Calculated properties

We ran r2SCAN molecular dynamics on one impact of a neutral 15 eV He atom on bare W(100) (incident along the normal, on a line that passes 0.42 Å from W at the top and 1.76 Å from W 1.5 Å below the top, slab at 0 K) (remark: not checked against measurements; one trajectory, not a mean) and found that its He kinetic energy after reflection is 14.07 eV, its percentage of initial kinetic energy retained by the reflected helium is 93.8 %, its He reflection angle (from the surface normal) is 45 ° and its angle between the incoming and outgoing velocity vectors of the reflected helium is 135 °. We ran r2SCAN molecular dynamics on one impact of a neutral 25 eV He atom on bare monoclinic HfO2(-111) (incident along the normal, aimed at a point 0.1 Å from the highest Hf atom, on a line that passes 1.69 Å from O at the top and 0.10 Å from Hf 0.9 Å below the top, slab at 0 K) (remark: not checked against measurements; one trajectory, not a mean) and found that its He kinetic energy after reflection is 22.97 eV, its percentage of initial kinetic energy retained by the reflected helium is 91.9 %, its He reflection angle (from the surface normal) is 11 ° and its angle between the incoming and outgoing velocity vectors of the reflected helium is 169 °.